Calculations on Mg on In's site with added H near the interface of amorphous HfO2 on amorphous In2O3 (3.0 Å into the amorphous In2O3 from interface 1) with HISS (remark: one site in one model; a metastable level in HSE06; the same calculation in HSE06 missed its lab check) yield a Fermi level above the amorphous In2O3 VBM at which charge states +1 and 0 have equal formation energy of 1.46 eV.